Computed values

- GaIBr in C2/m: TM (remark: doubtful: it includes the strain energy of another functional's geometry) energy of mixing from GaI2 and GaBr2 in the C2/m structure 9.169 meV/atom